DFT results

| Compound | Symmetry | Method | Result |
|---|---|---|---|
| Nd₄Fe₃O₁₂ (neodymium iron oxide) | No. 148 | r2SCAN+U | density 7.09 g/cm3; formation energy with respect to competing phases 67 meV/atom; DOS at E_F 0.21 per eV per atom |
| PbMnO(BO3) | Pnma | DFT (PBEsol) | density 6.62 g/cm3 |
| V2PO4N | Cc | r2SCAN+rVV10 | density 4.03 g/cm3; cohesive energy (E_coh) 5.94 eV/atom |
| Tl3B2Cl9 | P-1 | r2SCAN+rVV10 | density 4.18 g/cm3; formation energy with respect to competing phases 69 meV/atom; cohesive energy (E_coh) 3.40 eV/atom |
| dysprosium monosulfide | No. 225 | r2SCAN+rVV10 | density 7.82 g/cm3; DOS at E_F 0.41 per eV per atom |
| CsLi₂Br₃ (cesium lithium bromide) | No. 71 | r2SCAN+rVV10 | density 3.78 g/cm3; formation energy with respect to competing phases 3 meV/atom; cohesive energy (E_coh) 3.25 eV/atom |
| Hf₂Tl₃O₄F₃ | No. 139 | DFT (r2SCAN) | density 9.06 g/cm3; formation energy with respect to competing phases 87 meV/atom; cohesive energy (E_coh) 5.51 eV/atom |
| AgRhS₂ (silver rhodium sulfide) | No. 166 | DFT (PBE) | density 5.79 g/cm3; formation energy with respect to competing phases -22 meV/atom; cohesive energy (E_coh) 3.96 eV/atom |